Simulation summary

formula; space group; method; result
Ag₂MgTeS₄; #74; DFT-r2SCAN; "sunlight absorbed by an opaque piece 51 %; daylight through a 10 nm film 21 %; width of hyperbolic range 0.00 eV; mean interband ε2 from 800 to 2500 nm 11"
LaPdAs; P63/mmc; DFT-r2SCAN; "sunlight absorbed by an opaque piece 54 %; daylight through a 10 nm film 27 %; width of hyperbolic range 0.00 eV; mean interband ε2 from 800 to 2500 nm 5.2"
orthorhombic Co₂P; -; DFT-r2SCAN; "sunlight absorbed by an opaque piece 47 %; daylight through a 10 nm film 20 %; mean interband ε2 from 800 to 2500 nm 33"
InAlO₂; #166; DFT-r2SCAN; "sunlight absorbed by an opaque piece 68 %; daylight through a 10 nm film 46 %; width of hyperbolic range 0.00 eV; mean interband ε2 from 800 to 2500 nm 6.7"
DyAgSi; P-62m; DFT-r2SCAN; "sunlight absorbed by an opaque piece 51 %; daylight through a 10 nm film 25 %; width of hyperbolic range 0.00 eV; mean interband ε2 from 800 to 2500 nm 20"
Cm₂SiAt₂; #164; r2SCAN+rVV10; "sunlight absorbed by an opaque piece 72 %; daylight through a 10 nm film 58 %; width of hyperbolic range 0.00 eV; mean interband ε2 from 800 to 2500 nm 5.9"
NbRuIrZn; #216; DFT-r2SCAN; "sunlight absorbed by an opaque piece 44 %; daylight through a 10 nm film 14 %; mean interband ε2 from 800 to 2500 nm 24"
Sr2Ru2GeSi; P4mm; DFT-r2SCAN; "sunlight absorbed by an opaque piece 52 %; daylight through a 10 nm film 40 %; width of hyperbolic range 0.00 eV; mean interband ε2 from 800 to 2500 nm 27"
CaPtP; P213; DFT-r2SCAN; "sunlight absorbed by an opaque piece 53 %; daylight through a 10 nm film 32 %; mean interband ε2 from 800 to 2500 nm 27"
SrFe₂C₂; #139; DFT-r2SCAN; "sunlight absorbed by an opaque piece 55 %; daylight through a 10 nm film 40 %; width of hyperbolic range 0.00 eV; mean interband ε2 from 800 to 2500 nm 27"
TaNiIrZn; #216; DFT-r2SCAN; "sunlight absorbed by an opaque piece 47 %; daylight through a 10 nm film 22 %; mean interband ε2 from 800 to 2500 nm 50"
BaCaGe₂; #62; DFT-r2SCAN; "sunlight absorbed by an opaque piece 60 %; daylight through a 10 nm film 28 %; width of hyperbolic range 0.00 eV; mean interband ε2 from 800 to 2500 nm 12"
Ta3S2; Aem2; DFT-r2SCAN; "sunlight absorbed by an opaque piece 51 %; daylight through a 10 nm film 22 %; width of hyperbolic range 0.00 eV; mean interband ε2 from 800 to 2500 nm 15"
SrAl₂Si₂; #62; DFT-r2SCAN; "sunlight absorbed by an opaque piece 53 %; daylight through a 10 nm film 16 %; width of hyperbolic range 0.00 eV; mean interband ε2 from 800 to 2500 nm 2.8"
Sr₂Ca₅Sn₃N₂; #65; DFT-r2SCAN; "sunlight absorbed by an opaque piece 62 %; daylight through a 10 nm film 35 %; width of hyperbolic range 0.00 eV; mean interband ε2 from 800 to 2500 nm 6.6"
ZnSn₃Sb₄; #160; r2SCAN+rVV10; "sunlight absorbed by an opaque piece 59 %; daylight through a 10 nm film 32 %; width of hyperbolic range 0.00 eV; mean interband ε2 from 800 to 2500 nm 7.8"
Ag₃Sc₃TiTe₈; #166; r2SCAN+rVV10; "sunlight absorbed by an opaque piece 63 %; daylight through a 10 nm film 43 %; width of hyperbolic range 0.00 eV; mean interband ε2 from 800 to 2500 nm 7.3"
RbInTe; Cmcm; r2SCAN+rVV10; "sunlight absorbed by an opaque piece 70 %; daylight through a 10 nm film 76 %; width of hyperbolic range 0.46 eV; mean interband ε2 from 800 to 2500 nm 5.7"
Ac₂GeTe; #166; r2SCAN+rVV10; "sunlight absorbed by an opaque piece 66 %; daylight through a 10 nm film 54 %; width of hyperbolic range 0.00 eV; mean interband ε2 from 800 to 2500 nm 10"
ZrSiAs₂; #6; DFT-r2SCAN; "sunlight absorbed by an opaque piece 49 %; daylight through a 10 nm film 17 %; width of hyperbolic range 0.00 eV; mean interband ε2 from 800 to 2500 nm 19"
La₄Si₃; #220; DFT-r2SCAN; "sunlight absorbed by an opaque piece 51 %; daylight through a 10 nm film 28 %; mean interband ε2 from 800 to 2500 nm 28"
half-Heusler LaPtBi; -; r2SCAN+rVV10; "sunlight absorbed by an opaque piece 51 %; daylight through a 10 nm film 24 %; mean interband ε2 from 800 to 2500 nm 11"
BaVP; #129; r2SCAN+rVV10; "sunlight absorbed by an opaque piece 59 %; daylight through a 10 nm film 43 %; width of hyperbolic range 0.00 eV; mean interband ε2 from 800 to 2500 nm 18"
Th2CmO6; P-3m1; DFT-r2SCAN; "sunlight absorbed by an opaque piece 84 %; daylight through a 10 nm film 84 %; width of hyperbolic range 0.27 eV; mean interband ε2 from 800 to 2500 nm 0.79"